Q: What does HISS give for Ga(Fe)[0] in CrFe₂GaC (space group P4/mmm, no. 123) (30-atom supercell)?
A: The electronic density of states near the Fermi level (within about 0.4 eV) is 0.241 states/eV per atom, the spin polarization near EF is -6.89 %, the net magnetic moment of the simulation cell (spin only) is 47.54 μ_B and the largest single-site spin moment (m_max) is 2.940 μ_B.

Q: What does vdW-DF give for the Ba₄Zn₂In (101̄1) surface (space group R3̄m, no. 166) (4.9-Å-thick slab)?
A: The work function is 0.34 eV.